Computed values

the gas-phase ion-pair formation e⁻ + Li(O2CH) → Li⁺ + O2CH⁻ + e⁻; ωB97M-V//ωB97X-D3(BJ) (remark: not checked against measurements); thermochemical onset at 0 K 7.25 eV
isolated neutral Mn–Cs atom pair, lowest-energy electronic state found; scalar-relativistic r2SCAN; ε_HOMO(R = 1.3 Å) -3.83 eV; ε_HOMO(R = 1.4 Å) -3.31 eV; ε_HOMO(R = 1.5 Å) -3.65 eV; ε_HOMO(R = 1.6 Å) -3.43 eV; ε_HOMO(R = 1.8 Å) -3.00 eV; ε_HOMO(R = 2 Å) -3.02 eV
amorphous Al2O3 surface at a coverage of 7.2 OH per nm², surface O atom (bonded to O and 2 Al; 1.9 Å below the adsorbate-free surface's top heavy atom) beside reacted XeF2 (split into Xe (with no bond to the surface) and 2 × F (on Al)), areal coverage of 0.90 per square nanometer; HSE06 ΔSCF on r2SCAN+rVV10 geometries (remark: its lab check passed, but had no case like this; one small patch, and a learned potential made the glass; the surface is metastable, as it has a lower form; other products may be lower; less sure, as electrons probably drifted into a level that the hole pulls down); O 1s core-electron binding energy (CEBE) from the adsorbate-free substrate's vacuum level on a scale anchored to one measured line 538.84 eV; O 1s core-level shift with respect to the substrate line 2.85 eV
gaseous TaCl4(C2H4), name: tetrachloro(ethylene)tantalum; ωB97M-V//ωB97X-D3(BJ) (remark: not checked against measurements); adiabatic electron affinity (AEA) 3.20 eV
polar orthorhombic (Pca21) ZrO2 with Ca on 3.12% of the cation sites and Mo on 3.12% of the cation sites, fully relaxed, single Zr30CaMoO64 SQS; DFT (LDA) (remark: not checked against measurements); isotropic aggregate bulk modulus, (KV + KR)/2 212 GPa; Hill shear modulus, GH 105 GPa
Hf(OiPr)4 adsorbed on β-Si3N4(0001) with 6.0 F and 6.0 NH per nm², coverage 0.67 per nm², intact; RPBE-D3//r2SCAN+rVV10 (remark: not checked against measurements; counts from the monomer, though the vapour can be largely dimers); E_slab+ads − E_slab − E_ads,free -0.95 eV
gas-phase reaction AlCl2(Me-amd) → AlCl(Me-amd) + Cl, Me-amd: N,N'-dimethylacetamidinato; CCSD(T)//PBE0-D3(BJ) (remark: not checked against measurements; a structure keeps a stray imaginary mode); DH_298 (bond dissociation enthalpy) 515.2 kJ/mol
bare (110) face of NiAl, N atom (bonded to 2 C and Si, and to Al of the surface) of intact adsorbed SiH3(NMe2), areal coverage of 1.08 per square nanometer; PBEsol ΔSCF on r2SCAN+rVV10 geometries (remark: its lab check passed, but had no case like this); binding energy Eb of the nitrogen 1s level with respect to the Fermi energy after calibration to one experimental line 399.42 eV